Computed values

Crystal & Symmetry & Case & Functional & Remark & Result \\
\hline
monoclinic W$_{2}$InRbO$_{8}$ & C2/c & (010) face & G₀W₀@r2SCAN, with the vacuum from r2SCAN & - & quasiparticle ionisation energy (IE) from G_0W_0 8.43 eV; E$_{vac}$ − E$_{CBM}$ (G_0W_0) 3.25 eV \\
LuCuZn2O4 & R-3m & (10-14) surface & DFT (r2SCAN) & - & E$_{vac}$ − E$_{VBM}$ 4.56 eV \\
ReBeCN & P63mc & - & DFT (r2SCAN) & - & volume per atom 8.9 Å3/atom \\
Mg2TiGeO6 & R3 & (0001) surface & DFT (r2SCAN) & - & E$_{surf}$ 1.21 J/m² \\
monoclinic YbSbSe$_{3}$ & P2$_{1}$/c & - & r2SCAN+D4 & the magnetic order is undecided & maximum on-site magnetic moment 0.31 μB; spontaneous magnetization 0.00 T; magnitude of the spin polarisation of the Fermi-level density of states 0.00 %; energy of the lowest non-ferromagnetic order relative to the ferromagnetic state -0.5 meV per magnetic atom \\
V$_{2}$Yb$_{2}$O$_{7}$ pyrochlore & - & - & DFT (r2SCAN) & - & E$_{f}$ -3.07 eV atom⁻¹ \\
wurtzstannite copper zinc germanium sulfide & - & - & hybrid DFT (HSE06) & - & E$_{f}$ -0.58 eV atom⁻¹ \\
orthorhombic WIn$_{2}$O$_{6}$ & P2$_{1}$2$_{1}$2$_{1}$ & - & DFT (r2SCAN) & - & modulus of rigidity 62 GPa; elastic modulus (E) 164 GPa \\